DFT results

With r2SCAN+U, we obtain for Nb2Ni4O9 (Pbcn) a Curie temperature of 33 K, a mean field temperature of 62 K, a Curie Weiss temperature of -55 K and a magnon bandwidth of 23 meV.